First-principles data

cubic NaSbSr (F-43m) / LDA / lowest optical phonon at the zone centre (negative if imaginary) 133.0 cm⁻¹
triclinic AlCl4Zn (P-1) / rVV10 / mean electron effective mass 0.70 m_e
tetragonal Ag2MnS4Sn (I-42m) / LDA (remark: doubtful: the gap is so narrow that the bands may be crossed or inverted) / calculated band gap 0.1 eV; vs lab value: Ag2MnS4Sn (monoclinic): band gap 2.0 eV
CaCo2SiSb (I4mm) / MACE-MPA-0 (machine-learned potential) / formation energy -0.5 eV/atom
trigonal GaIn2P3 (P3m1) / r²SCAN / lattice constant a 4.070 Å / lattice constant c 20.00 Å / density 4.541 g/cm³ / mean distance to the nearest neighbour 2.456 Å
monoclinic ordered HfS1.5Se0.5 (C2/m) / rVV10 / bulk modulus 36 GPa
In3Al2AsSb4 (R3m), -1% biaxial strain in the (10-10) plane / GGA-PBEsol / energy relative to the unstrained cell 1.656 meV/atom / mean in-plane stress, positive in tension -0.900 GPa
La3ZnAl3Si2 (P-62m) / PET-OMat-S (machine-learned potential) (remark: without LO-TO splitting) / highest zone-center phonon frequency 260 cm-1
tetragonal AtBe2P (I-42d) / GGA-PBEsol (remark: doubtful) / mean electronic relative permittivity 7.856 / long-wavelength refractive index (mean over directions) 2.803
trigonal As3Ga2In4P3 (P3m1), external pressure of 1 GPa / GW (G₀W₀@HSE06) / calculated band gap 1.1 eV
trigonal Fe2Sb2Sr (P-3m1) / HSE12s (remark: doubtful: it relaxed to a cell whose proportions differ from the given one's by over 8%) / net magnetic moment 1.5 μB/atom
orthorhombic SbTiV2 (Ama2), using the TiNb2Sb cell parameters / revTPSS / density of states within about 0.2 eV of the Fermi level 1.514 states/eV per atom